rev-vdW-DF2 predicts that TaNbTe4 (space group #187) ((0001) in-plane biaxial strain of +2%) has a mean atomic volume of 28 Å³/atom.
DFT-r2SCAN gives a sheet of PdBr2 (on the lattice of NiBr2) a mean distance to the closest neighbouring atom of 2.626 angstrom, a thickness d from the bottommost to the topmost atom of 3.111 angstrom and a mean distance d_avg of the 6 nearest atoms from the Pd site of 2.626 angstrom.